{"formula": "beta-silicon nitride", "case": "As at the N position, orientation-averaged, defect conc. 1E20/cm3, N site (Wyckoff 6h), net charge +2, interstitial-like As next to the vacated site, excl. carrier scattering of phonons", "xc": "r²SCAN + T-matrix and Boltzmann transport", "remark": "this method missed its lab check on dopants that give free carriers; the defect's scattering is probably a little low; this method makes the pure crystal's conductivity far too high", "additional thermal resistivity at room temperature [m K/kW]": 13}